Q: What does r²SCAN+rVV10 give for a lone Ag adatom on a single pseudomorphic Ag layer supported on Mo(110) (remark: the clean slab's structure differs between functionals; the added element's arrangement is assumed)?
A: The adatom–Ag bond length (shortest) at the most stable site is 2.69 Å, the adsorption height at the most stable site, measured from the clean surface's topmost atom is 2.04 Å, the Bader charge in the most favourable adsorption site is -0.01 e and the absolute Hirshfeld spin moment of the adatom at its most stable site is 0.00 Bohr magnetons.

Q: What does r²SCAN+rVV10 give for a single Ru adatom on the Ag(111) surface?
A: The shortest distance to an Ag atom at the transition state of the lowest-barrier hop is 2.62 Å, the height h at the TS of the most favorable hop, above the top atom of the clean surface is 1.97 Å, the Bader charge at the transition state of the lowest-barrier hop is 0.16 e and the absolute Hirshfeld spin moment of the adatom at the saddle point of the easiest hop is 2.82 Bohr magnetons.

Task: estimate the r²SCAN+rVV10 result for a single Ru adatom on a pseudomorphic Ag overlayer two atomic layers thick on Ru(0001) (remark: the adatom is metastable, as it's lower once it enters or rearranges the surface; the added element's arrangement is assumed).
Answer: adatom–Ag bond length (shortest) at the most stable site 2.68 Å, adsorption height at the most stable site, measured from the clean surface's topmost atom 2.12 Å, Bader charge in the most favourable adsorption site 0.18 e and absolute Hirshfeld spin moment of the adatom at its most stable site 2.74 Bohr magnetons

Q: What does r²SCAN+rVV10 give for a single Ru adatom on one pseudomorphic layer of Ag grown on W(110) (remark: the clean slab's structure differs between functionals; the added element's arrangement is assumed)?
A: The shortest distance to an Ag atom at the transition state of the lowest-barrier hop is 2.60 Å, the height h at the TS of the most favorable hop, above the top atom of the clean surface is 2.02 Å, the Bader charge at the transition state of the lowest-barrier hop is 0.12 e and the absolute Hirshfeld spin moment of the adatom at the saddle point of the easiest hop is 2.76 Bohr magnetons.